Computed values

Within HSE06@PBE, ZnSO4 [F-43m] (at 6 GPa) is found to have a calculated band gap of 6.99 eV.
IrSi [P2_13] (+0.5% uniaxial strain along [001]) was studied in PBEsol (remark: without LO-TO splitting), where its ω_max(Γ) equals 358 cm-1.
Mn3RuSe8 [R-3] was studied in PET-OMat-S (machine-learned potential), where its formation energy equals -0.37 eV atom⁻¹.
In experiments on CdSe (P63mc), the formation enthalpy is -32.6 kcal/mol (300 K). Within PBEsol, zinc-blende CdSe [F-43m] is found to have a formation energy of -0.56 eV atom⁻¹.
Within r2SCAN+rVV10, GaFe2P [P2_1] is found to have a DOS within ~0.2 eV of E_F of 0.582 states/eV per atom, a near-E_F spin polarization of -33.86 % and a highest spin moment of any atom of 1.546 μ_B.
Within PBEsol, Sc2AlInN4 [Pmm2] is found to have a V/N of 10.9 Å3/atom.
Within PBE, Ga2InAlO6 [P-3m1] (+1.5% biaxial strain in the (10-10) plane) is found to have a unit cell dimension c of 12.28 Å, a density of 5.601 g/cc, an average nearest-neighbor distance of 1.984 Å, a shortest Ga–neighbor distance in the first coordination shell of 1.869 Å, a maximum distance from Ga to its first-shell neighbors of 2.045 Å and a lattice strain Δd/d_0 of the (10-10) planes of -1.531 %.
Within LDA, TiHfN2 [P-6m2] is found to have a density of 10.40 g/cc, an average nearest-neighbor distance of 2.151 Å, an a-axis length of 3.007 Å, a unit cell dimension c of 5.186 Å and an average Ti-site bond length (6 nearest neighbors) of 2.136 Å.
Within PBE, NiPdSi [F-43m] is found to have a formation energy of -0.46 eV atom⁻¹.
Within GLLB-SC, smithsonite (ZnCO3) [R-3c] is found to have a hole conductivity effective mass (directional harmonic mean) of 1.791 m_e.
Within r2SCAN, Cs2IBr [R-3m] is found to have a static dielectric constant κ of 5.1.
Within PBEsol, Cd2STe [R-3m] is found to have a DOS within ~0.2 eV of E_F of 0.272 states/eV per atom and a mean carrier speed at the Fermi energy of 4.880 10⁵ m/s.